Calculated properties

Tl2PaSn2S6 (C2/m, monoclinic)
functional: r²SCAN+rVV10
absorption cross section per unit volume of a small sphere in water from 400 to 700 nm: 5.2 μm²/μm³
absorption cross section per unit volume of a small sphere in water from 700 to 1350 nm: 1.7 μm²/μm³

Sc6HfS8 (Fm-3m, cubic)
functional: r²SCAN
absorption cross section per unit volume of a small sphere in water from 400 to 700 nm: 36 μm²/μm³
absorption cross section per unit volume of a small sphere in water from 700 to 1350 nm: 11 μm²/μm³

ScPd6Bi (P4/mmm, tetragonal)
functional: r²SCAN
absorption cross section per unit volume of a small sphere in water from 400 to 700 nm: 11 μm²/μm³
absorption cross section per unit volume of a small sphere in water from 700 to 1350 nm: 3.8 μm²/μm³

Zr2SnP (R3m)
functional: r²SCAN
absorption cross section per unit volume of a small sphere in water from 400 to 700 nm: 14 μm²/μm³
absorption cross section per unit volume of a small sphere in water from 700 to 1350 nm: 6.5 μm²/μm³

Sc4Co3Zn (P4/mmm)
functional: r²SCAN
absorption cross section per unit volume of a small sphere in water from 400 to 700 nm: 14 μm²/μm³
absorption cross section per unit volume of a small sphere in water from 700 to 1350 nm: 9.2 μm²/μm³

LiRuO4 (Cmcm, orthorhombic)
functional: r²SCAN
absorption cross section per unit volume of a small sphere in water from 400 to 700 nm: 2.4 μm²/μm³
absorption cross section per unit volume of a small sphere in water from 700 to 1350 nm: 0.15 μm²/μm³

Ni3GaGe3 (R-3, rhombohedral)
functional: r²SCAN
absorption cross section per unit volume of a small sphere in water from 400 to 700 nm: 15 μm²/μm³
absorption cross section per unit volume of a small sphere in water from 700 to 1350 nm: 5.2 μm²/μm³

YZrCu6 (Pmm2)
functional: r²SCAN
absorption cross section per unit volume of a small sphere in water from 400 to 700 nm: 20 μm²/μm³
absorption cross section per unit volume of a small sphere in water from 700 to 1350 nm: 5.6 μm²/μm³

Sr2Rh5Bi4 (Fmmm)
functional: r²SCAN
absorption cross section per unit volume of a small sphere in water from 400 to 700 nm: 19 μm²/μm³
absorption cross section per unit volume of a small sphere in water from 700 to 1350 nm: 6.6 μm²/μm³

Ag3GeTe4 (I-42m, tetragonal)
functional: r²SCAN+rVV10
absorption cross section per unit volume of a small sphere in water from 400 to 700 nm: 11 μm²/μm³
absorption cross section per unit volume of a small sphere in water from 700 to 1350 nm: 11 μm²/μm³

Y3ScAu4 (P4/mmm, tetragonal)
functional: r²SCAN
absorption cross section per unit volume of a small sphere in water from 400 to 700 nm: 29 μm²/μm³
absorption cross section per unit volume of a small sphere in water from 700 to 1350 nm: 7.0 μm²/μm³

Mn4Co3Ni (P4/mmm, tetragonal)
functional: r²SCAN
absorption cross section per unit volume of a small sphere in water from 400 to 700 nm: 11 μm²/μm³
absorption cross section per unit volume of a small sphere in water from 700 to 1350 nm: 6.9 μm²/μm³